DFT results

## vanadium aluminium carbide (V2AlC) (space group P6_3/mmc), Zn interstitial migration
r²SCAN results
magnetic moment of Zn in the lowest-energy state: 0 μ_B
relaxation volume in the lowest-energy state: 13.4 Å³
closest Zn-Al contact in the lowest-energy structure: 2.19 angstrom
closest Zn-V contact in the lowest-energy structure: 2.69 angstrom